Calculated properties

Crystal & Symmetry & Case & Method & Result & observed \\
\hline
RuSbTe & Pmn2$_{1}$, orthorhombic & - & DFT-r2SCAN & shear modulus 71.7 GPa; Young's modulus 178 GPa; Poisson ratio 0.24; density 8.58 g/cm³; hydrostatic bulk modulus 113 GPa; universal anisotropy index 0.79 & RuSbTe (arsenopyrite type, P21/c): density 8.87 g/cm³ (298 K, X-ray density) \\
LiMnIO6 & P312 & - & r²SCAN shifted to the HSE06 gap & onset of direct absorption at 1 per μm 4.22 eV; theoretical onset above band gap 0.26 eV; onset of direct absorption at 10 per μm 4.41 eV; direct absorption at 589 nm 0.00 per μm; efficiency of an ideal solar cell 0.5 μm thick by direct absorption 0.0 % & - \\
CuAuSb & P4/nmm, tetragonal & - & DFT-r2SCAN & mean Bader basin volume (Cu) 11.8 Å³; mean Bader basin volume (Au) 21.9 Å³; mean Bader basin volume (Sb) 22.2 Å³ & - \\
Cs3InV2Cl9 & C2/m & - & DFT-HSE06 & theoretical least direct gap 0.94 eV & - \\
CuFeCrS$_{4}$ & P4$_{1}$22, tetragonal & - & DFT-r2SCAN & mean Bader charge (Cu) 0.61 e; mean Bader charge (Fe) 1.09 e; mean Bader charge (Cr) 1.39 e; mean Bader charge (S) -0.77 e & - \\
CaLa$_{2}$As$_{3}$ & P$\bar{3}$m1, trigonal & - & r²SCAN+rVV10 & field gradient Vzz (Ca) -0.11 ×10²¹ V/m²; field gradient's asymmetry (Ca) 0.00; quadrupole coupling size (Ca) 0.108 MHz; highest NQR line (Ca) 0.023 MHz; field gradient Vzz (La) 1.88 ×10²¹ V/m²; field gradient's asymmetry (La) 0.00 & - \\
Sr$_{2}$AuO$_{3}$ & Immm, orthorhombic & - & DFT-r2SCAN & absorption of a small sphere in water (400 to 700 nm) 21 μm²/μm³; absorption of a small sphere in water (700 to 1350 nm) 1.6 μm²/μm³ & - \\
LaY14Zr & P4/mmm & - & DFT-r2SCAN & log moment slope with log volume 0.62; hydrostatic bulk modulus 40.0 GPa & - \\
La$_{3}$In$_{3}$Al & C2/m, monoclinic & - & DFT-r2SCAN & mean Bader basin volume (La) 27.3 Å³; mean Bader basin volume (In) 35.2 Å³; mean Bader basin volume (Al) 22.9 Å³ & - \\
TiNbMnRu & P4mm, tetragonal & - & DFT-r2SCAN & quadrupole coupling size (Nb) 5.23 MHz; highest NQR line (Nb) 0.872 MHz; field gradient Vzz (Mn) 0.27 ×10²¹ V/m²; field gradient's asymmetry (Mn) 0.00; quadrupole coupling size (Mn) 2.16 MHz; highest NQR line (Mn) 0.647 MHz & - \\
CuAl$_{2}$(SeO$_{3}$)$_{4}$ & P2$_{1}$/c, monoclinic & - & r²SCAN+rVV10 shifted to the HSE06 gap & onset of direct absorption at 1 per μm 4.20 eV; theoretical onset above band gap 0.18 eV; onset of direct absorption at 10 per μm 5.57 eV; direct absorption at 589 nm 0.00 per μm; efficiency of an ideal solar cell 0.5 μm thick by direct absorption 0.0 % & - \\
FeCo$_{2}$SnN & P4/mmm, tetragonal & - & DFT-r2SCAN & mean Bader charge (Fe) 0.63 e; mean Bader charge (Co) 0.26 e; mean Bader charge (Sn) 0.24 e; mean Bader charge (N) -1.37 e & - \\
LaAgGaAl$_{2}$ & Imm2, orthorhombic & - & DFT-r2SCAN & unscreened plasma energy of free electrons 4.03 eV; least unscreened plasma energy over polarisations 3.33 eV; lowest plasmon 13.23 eV; sunlight absorbed by an opaque piece 43 %; daylight through a 10 nm film 20 %; width of hyperbolic range 0.00 eV & - \\
HfPd6Ge & Cmmm & - & DFT-r2SCAN & bulk modulus 178 GPa & - \\
triniobium octachloride & P$\bar{3}$m1, trigonal & - & r²SCAN+rVV10 & field gradient Vzz (Nb) 2.38 ×10²¹ V/m²; field gradient's asymmetry (Nb) 0.87; quadrupole coupling size (Nb) 18.4 MHz; highest NQR line (Nb) 2.87 MHz & - \\
La2Ga2Ge & C2/m & - & DFT-r2SCAN & mean interband ε2 from 800 to 2500 nm 27 & - \\
Rh$_{2}$CrGe & Fm$\bar{3}$m, cubic & - & DFT-r2SCAN & absorption of a small sphere in water (400 to 700 nm) 11 μm²/μm³; absorption of a small sphere in water (700 to 1350 nm) 6.0 μm²/μm³ & - \\
Rb$_{4}$LiCe$_{3}$S$_{8}$ & R$\bar{3}$m, rhombohedral & - & r²SCAN+rVV10 & magnetisation 0.026 T; spin polarisation at Fermi level 100 % & - \\
V(OH)F & P2$_{1}$2$_{1}$2$_{1}$, orthorhombic & - & r²SCAN+U & mean field temperature 173 K; Curie Weiss temperature -136 K & - \\
TlBeMnS$_{3}$ & Cmcm, orthorhombic & - & DFT-r2SCAN & electron mass (along a) 0.60 m_e; electron mass (along b) 1.6 m_e; electron mass (along c) 13 m_e & - \\
GdThTe4 & Imm2 & 155Gd Mössbauer spectrum & r²SCAN+rVV10 & isomer shift against a source in SmPd3 (Gd) 0.61 mm/s; quadrupole coupling (Gd) 2.00 mm/s; field gradient Vzz (Gd) 4.55 ×10²¹ V/m²; field gradient's asymmetry (Gd) 0.49 & - \\
Ta$_{2}$Nb$_{4}$Mo & P$\bar{1}$, triclinic & - & DFT-r2SCAN & elastic constant (C45) -9.1 GPa; elastic constant (C46) -12.4 GPa; elastic constant (C56) 0.8 GPa & - \\
InGa & Pmmn, orthorhombic & - & DFT-r2SCAN & resistivity times mean free path along worst axis 8.71 ×10⁻¹⁶ Ω m² & - \\
ErPt & Pnma, orthorhombic & - & DFT-r2SCAN & colour CIELAB (L*) 72; colour CIELAB (a*) 4; colour CIELAB (b*) -3; colour CIELAB (C*) 5 & - \\
copper(I) tetracyanoborate & P$\bar{4}$3m, cubic & - & r²SCAN shifted to the HSE06 gap & refractive index at long wavelengths 1.75; electronic permittivity 3.07; refractive index at 589 nm 1.80; Abbe number 22; onset of direct absorption at 1 per μm 4.99 eV; theoretical onset above band gap 0.15 eV & - \\
RbNa$_{2}$I$_{3}$ & Immm, orthorhombic & - & r²SCAN+rVV10 & energy above hull 43 meV/atom; cohesive energy 2.75 eV/atom; density 3.59 g/cm³; formation energy with spin-orbit coupling -1.494 eV/atom & - \\
BaLaCuO$_{3}$ & Cmcm, orthorhombic & - & DFT-HSE06 & theoretical band gap 3.78 eV & - \\
Ba$_{12}$Ag$_{6}$Sn & Im$\bar{3}$, cubic & - & DFT-r2SCAN & volume 42.1 Å³ per atom & - \\
La2CuGa4Al3 & P-4m2 & - & DFT-r2SCAN & quadrupole coupling size (Cu) 13.3 MHz; highest NQR line (Cu) 6.66 MHz & - \\
EuRhH$_{5}$ & P2$_{1}$2$_{1}$2$_{1}$, orthorhombic & - & DFT-HSE06 & theoretical least direct gap 1.38 eV & - \\
Pd$_{4}$As & P$\bar{4}$2$_{1}$c, tetragonal & - & DFT-r2SCAN & interband ε2 (3 eV) 10; interband ε2 (5 eV) 6.9 & - \\
RbC$_{4}$N$_{5}$ & P2$_{1}$/c, monoclinic & - & DFT-r2SCAN & bulk over shear modulus 2.27; longitudinal sound speed 3.25 km/s; transverse sound speed 1.71 km/s; mean sound speed 1.92 km/s; Debye temperature 221 K; minimum lattice thermal conductivity 0.56 W/(m K) & - \\